DFT results

HISS gives an O vacancy near the interface of GeO2 on Ge(111) (4.7 Å into the amorphous GeO2 from interface 1, at a site bonded to 2 Ge) (remark: one site in one model; shallow levels aren't counted) a stable charge q for E_V ≤ E_F ≤ E_C of Ge of 0.00 e.